compound  symmetry  theory  formation energy [eV atom⁻¹]
CsNiUSe3  Cmcm  r²SCAN+rVV10  -1.29
La2ZnCrO6  P-1  r²SCAN+U  -2.92
HfPd2Si2  I4/mmm  r2SCAN meta-GGA  -0.71
Nd3Cu4Sn4  Immm  r2SCAN meta-GGA  -0.58
Cs2SiIBr5  I4mm  r²SCAN+rVV10  -1.32
Ni3Mn2Sb(PO4)6  P1  r²SCAN+U  -2.02
K2SeBr4  I4/mmm  r²SCAN+rVV10  -1.19
Y3Al4Ge2  C2/m  r2SCAN meta-GGA  -0.62
RbAcVS4  P21/m  r²SCAN+rVV10  -1.71
LiEuF3  Pm-3m  r2SCAN meta-GGA  -3.69
Fe3Sb(PO4)6  R3  r²SCAN+U  -1.96
KGaZrBr6  P-31c  r²SCAN+rVV10  -1.44